Simulation summary

With r²SCAN, we obtain for fcc Cu(111) with one adsorbed H atom per cell (89 Å² surface cell) an average interfacial Cu-H bond length (added atoms to substrate) of 1.73 Å.